First-principles data

- BaFe2TiO6 (space group R3), -1% uniaxial strain along [0001]: r2SCAN hole conductivity effective mass (directional harmonic mean) 1.831 mₑ, maximum spin magnetic moment on a single atom 3.948 Bohr magnetons, E_strain 0.860 meV per atom, axial stress under uniaxial loading (tensile positive) -2.101 GPa